Na2FeSnS4 (Fmm2) / HSE06 / largest spin moment on one atom 3.465 μB